First-principles data

Task: estimate the DFT (PBEsol) result for the (0001) surface of NiCu2 in P-3m1 (12.2 Å film) (remark: doubtful).
Answer: E_vac − E_F 5.0 eV

Q: What does BLYP give for the (101) surface of Ti2Co in I4/mmm (11.3 Å film)?
A: The E_vac − E_F is 2.2 eV.